Calculated properties

substitutional Mg on Al sites at the (101)[010] symmetric tilt grain boundary of θ-phase CuAl₂, solute replacing Al at 1.6 Å from the GB plane, coverage of 1 atom per 0.92 nm²
functional: r²SCAN
remark: not checked against measurements; a lower structure of the clean boundary exists
E_seg vs. substitutional solute in bulk CuAl₂ (E_seg < 0: segregation favored): -0.29 eV